| formula | case | method | remark | result |
|---|---|---|---|---|
| non-crystalline Hf2Si2O5N2 | reaction Hf-N + H2 → Hf-H + H-N of one molecule with one Hf-N bond, at one 2.22 Å bond picked as typical, with the attacked Hf bonded to 3 O and 4 N, and the leaving N to 4 Hf at angles of 94°, 112° and 113° to the bond | r2SCAN on r2SCAN+rVV10 geometries | not checked against measurements; a learned potential made the glass; the search is unsure in glasses with a metal; includes a lasting rearrangement of the glass | energy of the pre-reaction complex relative to the gas-phase molecule and the bare glass -0.17 eV |
| amorphous In-Zn oxide (In:Zn = 2:1) | O atom (bonded to 2 In and 1 Zn; 3.17 Å from the defect) at interstitial H (charge -1; as H on metal; nearest metals Zn at 1.7 Å, In at 2.1 Å, In at 3.0 Å, Zn at 3.3 Å and In at 3.9 Å) | r²SCAN | such values missed their lab check; a learned potential made the glass; usually not the lowest form at this charge | NQCC C_Q for ¹⁷O 5.45 MHz; electric field gradient asymmetry parameter 0.23 |
| clean (10-10) facet of AlN | etch step SF4(g) → 2 F (each on 1 Al) + SF2 (on 1 N), with the surface's Al-N formed, and Al-N parted (SF4 breaking its S-F bond), 0.93 nm² cell | r2SCAN+rVV10 | crowded by its periodic images | highest occupied level of the slab relative to the vacuum level before reaction -5.84 eV; slab LUMO energy vs. vacuum before the reaction step -2.73 eV; change Δp in the outward component of the cell's electric dipole moment from the starting surface to the final state with products adsorbed -0.45 e Å |
| a-InZnO (In:Zn = 1:2) | O atom (bonded to 2 In and 2 Zn at 1.93 to 2.35 Å), defect-free, quenched sample 4 | LAK on r2SCAN geometries | such values missed their lab check; a learned potential made the glass | NQCC C_Q for ¹⁷O 1.88 MHz |
| a-In–Ga–Zn–O with cation ratio In:Ga:Zn = 1:1:2 | Ga atom (bonded to 4 O; 2.80 Å from the defect) at interstitial H (charge +1; as a hydroxyl; nearest metals Zn at 2.4 Å, Zn at 2.6 Å, Ga at 2.6 Å, In at 2.8 Å and Ga at 2.8 Å) | r²SCAN | such values missed their lab check; a learned potential made the glass | quadrupole interaction constant C_Q of the ⁷¹Ga nucleus 9.2 MHz; electric field gradient asymmetry parameter 0.33 |
| a-InZnO (In:Zn = 5:1) | In atom (bonded to 6 O; 2.63 Å from the defect) at interstitial H (charge +1; as a hydroxyl; nearest metals In at 2.5 Å, In at 2.6 Å, In at 2.7 Å, In at 2.8 Å and In at 3.2 Å) | r²SCAN | such values missed their lab check, which had only other elements; a learned potential made the glass; the sign means little, as η is near 1 | ¹¹⁵In quadrupolar coupling constant C_Q -167 MHz; electric field gradient asymmetry parameter 0.96 |
| Sn diffusion along the Σ7 (21-30)[0001] symmetric tilt grain boundary in hcp Ru | - | r²SCAN | this method missed its lab check | energy change on segregation from the lowest-energy site in bulk Ru (negative if energetically favourable) -1.56 eV |
| intermediate in the aqueous cleavage of the Hf-O bond of HfF3-OSi(OH)3 (a cluster model of a silicate of Hf) by HF with H3O⁺ | 3 further explicit waters, etchant at 1 mol/L, its parts already together, a path on which the metal first binds the new group; at this point: with the bond whole and a new group other than water on the metal | B3LYP-D4/C-PCM | - | Hf-O bond distance (bond to the leaving group) 2.318 Å |